1. Sn6SiO8 (space group F-43m): DFT (r2SCAN) (remark: signs depend on the cell's orientation) frequency-doubling coefficient d14 -9.57 pm/V